Computed values

We ran r²SCAN on CrGe2V (P21) (spin-unpolarized) and found that its enthalpy of formation is 0.0 eV atom⁻¹. When Ga2MoO5 (P-1) is calculated with r²SCAN, the enthalpy of formation is -2.0 eV atom⁻¹.